Computed values

- LaZnGa (No. 46): LDA (remark: doubtful: it includes the strain energy of another functional's geometry) formation energy -0.52 eV atom⁻¹